## Co4SrGe6, (001) slab, about 8 Å thick (on the ordered crystal's own axes), with Sn for the outermost Ge
vdW-DF-C09 results
work function: 4.5 eV

## RhFeTa4, (101) slab, about 8 Å thick, with Co for the outermost Fe
DFT-LDA results
work function: 4.1 eV